Simulation summary

CsCl-type cobalt monosilicide
functional: AM05
electronic density of states near the Fermi level (within about 0.2 eV): 0.959 states/eV per atom
mean Fermi speed: 2.561 10⁵ m/s
spin polarisation in the vicinity of the Fermi level: -44.76 %
highest spin magnetic moment among all atomic sites: 0.374 Bohr magnetons

Ga1 Ge1 Rh1 Ru1 (space group No. 216), in the RuCoGaGe lattice
functional: hybrid DFT (HSE06)
electronic density of states near the Fermi level (within about 0.2 eV): 0.124 states/eV per atom